Neutral cadmium on the tellurium site (Cd_Te) in Cd₂HgSTe₂ (space group I-4m2, #119) (cell size N_atoms = 30) was studied in DFT-HSE06, where its theoretical max. energy gap near E_F equals 0.605 eV and its theoretical highest occupied to lowest unoccupied eigenvalue gap equals 0.589 eV.
β-iron disilicide was studied in AM05, where its theoretical max. energy gap near E_F equals 0.733 eV and its theoretical highest occupied to lowest unoccupied eigenvalue gap equals 0.733 eV. Experimentally, it has a band gap of 0.88 eV (thermal gap extrapolated to 0 K, intrinsic resistivity).